When the (10-10) surface of AuBi2Sb [R-3m] (6.2 Å film) is calculated with DFT (LDA) (remark: doubtful: it includes the strain energy of another functional's geometry), the γ_surf is 0.57 J/m². We ran SevenNet-0 (machine-learned potential) on the (100) surface of LaNiCuAl2 [P4/nmm] (4.2 Å film) and found that its γ_surf is 1.13 J/m². We ran r2SCAN+rVV10 on a (110)-oriented surface of intermetallic YScPd2 [P4/mmm, No. 123] (9.5 Å film) (remark: doubtful: it includes the strain energy of another functional's geometry) and found that its γ_surf is 1.31 J/m². When a (001)-oriented surface of Br2Cl4Cs2Zr [C2/m, No. 12] (12.2 Å film) is calculated with HSEsol (remark: doubtful: it includes the strain energy of another functional's geometry), the γ_surf is 0.03 J/m². When a (100)-oriented surface of hafnium vanadium phosphide (HfV2P) [Cmcm, No. 63] (5.0 Å film) is calculated with MACE-MPA-0 (machine-learned potential), the γ_surf is 2.38 J/m². We ran DFT (LDA) on a (10-10)-oriented surface of iron aluminum silicide (Fe3Al2Si) [P63/mmc, No. 194] (4.1 Å film) (remark: doubtful: it includes the strain energy of another functional's geometry) and found that its γ_surf is 2.60 J/m². When the (001) surface of monoclinic GeO2 [P21/c] (4.4 Å film) is calculated with DFT-PBEsol, the γ_surf is 1.51 J/m². We ran hybrid DFT (HSE06) on a (110)-oriented surface of NPV3 [Cmcm, No. 63] (8.8 Å film) (remark: doubtful: it includes the strain energy of another functional's geometry) and found that its γ_surf is 2.28 J/m². We ran hybrid DFT (HSE06) on the (110) surface of HfTiAuCu [P4mm] (6.9 Å film) (remark: doubtful: it includes the strain energy of another functional's geometry) and found that its γ_surf is 1.82 J/m². When the (010) surface of LiLa2NbO6 [P21/c] (11.5 Å film) is calculated with SevenNet-l3i5+D3(BJ) (machine-learned potential), the γ_surf is 1.24 J/m². We ran rev-vdW-DF2 on a (11-20)-oriented surface of CNb2Si [P63/mmc, No. 194] (6.4 Å film) (remark: doubtful: it includes the strain energy of another functional's geometry) and found that its γ_surf is 2.73 J/m². When a (100)-oriented surface of cesium tantalum oxide (Cs3TaO4) [I-42m, No. 121] (15.3 Å film) is calculated with TM (remark: doubtful: it includes the strain energy of another functional's geometry), the γ_surf is 0.29 J/m². When a (110)-oriented surface of intermetallic TaCoAl2 [P4/mmm, No. 123] (8.0 Å film) is calculated with PET-OMat-S (machine-learned potential), the γ_surf is 1.96 J/m². When a (10-10)-oriented surface of calcium antimonide (CaSb) [P63/mmc, No. 194] (12.3 Å film) is calculated with PBEsol+D3(BJ) (remark: doubtful: it includes the strain energy of another functional's geometry), the γ_surf is 0.78 J/m². We ran DFT (LDA) on a (010)-oriented surface of magnesium cadmium zinc selenide (MgCdZn2Se4) [Cm, No. 8] (4.1 Å film) (remark: doubtful: it includes the strain energy of another functional's geometry) and found that its γ_surf is 0.41 J/m². When a (010)-oriented surface of indium gallium phosphide (InGaP2) [Cm, No. 8] (8.0 Å film) is calculated with r2SCAN+SOC (remark: doubtful: it includes the strain energy of another functional's geometry), the γ_surf is 0.76 J/m².